DFT results

## α-quartz SiO2 (P3221), N on O's site next to interstitial Li, in its lowest form at each charge
HSE06 results
remark: not checked against measurements
hydrostatic strain-induced shift in formation energy for charge state q = 0 at ΔV/V = -1.5%: 38 meV
hydrostatic strain-induced shift in formation energy for charge state q = 0 at ΔV/V = +1.5%: -38 meV
ΔE_form (-2% biaxial strain, (001) plane, q = 0): 119 meV
ΔE_form (+2% biaxial strain, (001) plane, q = 0): -115 meV
change in defect formation energy at -1% strain under uniaxial stress along [100] for charge state 0, most favorable orientation: 22 meV
change in defect formation energy at +1% strain under uniaxial stress along [100] for charge state 0, most favorable orientation: -38 meV